DFT results

Q: What does PBEsol give for orthorhombic Hf<sub>2</sub>N<sub>2</sub>Te (Immm)?
A: The lowest zone-centre optic mode frequency (negative when imaginary) is 23.47 cm^-1.

Task: estimate the r2SCAN+D3(BJ)-ATM result for orthorhombic ZnSiN2 (Pna21).
Answer: lowest zone-centre optic mode frequency (negative when imaginary) 145.8 cm^-1, average high-frequency dielectric constant 4.782 and long-wavelength index of refraction (isotropic average) 2.187
Experiment gives ZnSiN2 (Pna21) a refractive index of 2.179 (film, at 676.4 nm, in the basal plane, TE min guided mode, assumed to be n_x).

Task: estimate the LDA result for SrAl2 (P6/mmm).
Answer: lowest zone-centre optic mode frequency (negative when imaginary) 158.4 cm^-1

Task: estimate the PBEsol result for Mn2FeCo (Pmm2) (at 4 GPa).
Answer: lowest zone-centre optic mode frequency (negative when imaginary) 172.8 cm^-1

Task: estimate the rVV10 result for monoclinic AgBS<sub>2</sub> (C2/c) (-2% (001) biaxial strain).
Answer: lowest zone-centre optic mode frequency (negative when imaginary) 47.30 cm^-1

Task: estimate the rev-vdW-DF2 result for tetragonal LaFe<sub>2</sub>Ge<sub>2</sub> (I4/mmm).
Answer: lowest zone-centre optic mode frequency (negative when imaginary) 117.3 cm^-1

Task: estimate the PBEsol result for orthorhombic Sc<sub>2</sub>ZrS<sub>4</sub> (Cmmm).
Answer: lowest zone-centre optic mode frequency (negative when imaginary) 117.8 cm^-1, electron-phonon coupling constant λ 0.511 and electron mean free path λ (300 K) 4.231 nm

Q: What does PBEsol give for post-perovskite MgGeO<sub>3</sub> (Cmcm) (-1% (100) biaxial strain)?
A: The lowest zone-centre optic mode frequency (negative when imaginary) is 121.9 cm^-1, the average high-frequency dielectric constant is 3.998 and the long-wavelength index of refraction (isotropic average) is 1.999.
In the lab, unstrained MgGeO3 (phase not stated) shows a refractive index of 1.741 (at 589 nm, least principal value).

Task: estimate the PBEsol result for tetragonal LiAu<sub>2</sub>SbS<sub>4</sub> (I-4).
Answer: lowest zone-centre optic mode frequency (negative when imaginary) -31.70 cm^-1

Q: What does HSE06 give for beta-BeO?
A: The lowest zone-centre optic mode frequency (negative when imaginary) is 193.1 cm^-1.

Q: What does PET-OMat-S (machine-learned potential) give for CdCuSb2 (Amm2)?
A: The lowest zone-centre optic mode frequency (negative when imaginary) is 62.40 cm^-1.

Q: What does PBEsol give for orthorhombic ScSbO<sub>4</sub> (Cmmm) (uniaxial [010] strain of +0.8%)?
A: The lowest zone-centre optic mode frequency (negative when imaginary) is 114.7 cm^-1, the lattice thermal conductivity at 300 K, averaged over x, y and z is 29.08 W m-1 K-1 and the direction-averaged lattice contribution to the thermal conductivity at 300 K with every element isotopically pure is 29.22 W m-1 K-1.

Q: What does PBEsol give for In5Sn (Cmmm)?
A: The lowest zone-centre optic mode frequency (negative when imaginary) is 30.59 cm^-1.

Task: estimate the r2SCAN result for cubic MgTiCuZn (F-43m) (at 15 gigapascals).
Answer: lowest zone-centre optic mode frequency (negative when imaginary) 160.4 cm^-1

Q: What does AM05 give for cubic MgLuScIn (F-43m)?
A: The lowest zone-centre optic mode frequency (negative when imaginary) is 123.7 cm^-1.

Q: What does MACE-MPA-0+D3(BJ) (machine-learned potential) give for trigonal SrPbSO<sub>6</sub> (P312) (keeping the CaPbSO<sub>6</sub> lattice)?
A: The lowest zone-centre optic mode frequency (negative when imaginary) is 69.98 cm^-1.

Q: What does optB88-vdW give for tetragonal ordered IrGa<sub>0.5</sub>Al<sub>0.5</sub> (P4/mmm)?
A: The lowest zone-centre optic mode frequency (negative when imaginary) is 77.28 cm^-1.

Q: What does PET-OMat-S (machine-learned potential) give for tetragonal SrAg<sub>2</sub>PtGe (I4mm)?
A: The lowest zone-centre optic mode frequency (negative when imaginary) is 65.47 cm^-1.

Q: What does PET-OMat-S (machine-learned potential) give for cubic Ag<sub>3</sub>VTe<sub>4</sub> (P-43m) (+2% (110) biaxial strain)?
A: The lowest zone-centre optic mode frequency (negative when imaginary) is 30.97 cm^-1.

Q: What does PBEsol give for tetragonal KLiMgS<sub>2</sub> (I-4m2)?
A: The lowest zone-centre optic mode frequency (negative when imaginary) is 62.29 cm^-1, the average high-frequency dielectric constant is 3.821, the lattice thermal conductivity at 300 K, averaged over x, y and z is 1.941 W m-1 K-1, the κ<sub>ph</sub>(300 K) perpendicular to the c axis is 2.488 W m-1 K-1, the lattice thermal conductivity in the c direction at 300 K is 0.847 W m-1 K-1 and the direction-averaged lattice contribution to the thermal conductivity at 300 K with every element isotopically pure is 1.993 W m-1 K-1.

Q: What does PBEsol give for monoclinic ordered SnYCuAs<sub>1.5</sub>P<sub>0.5</sub> (Cm)?
A: The lowest zone-centre optic mode frequency (negative when imaginary) is 62.25 cm^-1.

Task: estimate the PBEsol result for hexagonal ZrPdGe (P-6m2).
Answer: lowest zone-centre optic mode frequency (negative when imaginary) 101.7 cm^-1

Task: estimate the r2SCAN+D3(BJ) result for tetragonal Rb<sub>2</sub>RuO<sub>2</sub>Cl<sub>4</sub> (I4/mmm).
Answer: lowest zone-centre optic mode frequency (negative when imaginary) -130.7 cm^-1, average high-frequency dielectric constant 2.988 and long-wavelength index of refraction (isotropic average) 1.729

Q: What does HSE06 give for tetragonal RbMg<sub>4</sub>Sb<sub>3</sub> (P4/mmm) (at 8 gigapascals)?
A: The lowest zone-centre optic mode frequency (negative when imaginary) is 71.78 cm^-1.